{"compound": "cassiterite (tin dioxide)", "system": "Br substitutional on O", "method": "HSE06 hybrid DFT", "remark": "further charges may be stable", "transition level below conduction band (+1/0) [eV]": 0.03}
{"compound": "3C-silicon carbide", "space_group": "F4̄3m, no. 216", "system": "As substitutional on Si", "method": "r2SCAN with HSE06 band edges", "remark": "further charges may be stable", "transition level below conduction band (+1/0) [eV]": 0.04, "lab value": "SiC (4H, P63mc): defect level below the conduction band 127 meV (for As, donor, cubic site)"}